Computed values

Within rev-vdW-DF2, Mg₂Zn₈Se₈TeS [C2] (remark: doubtful: it includes the strain energy of another functional's geometry) is found to have an enthalpy of mixing ΔH_mix from the Imm2 end members MgZn₄Se₄Te and MgZn₄Se₄S of 0.818 meV atom⁻¹.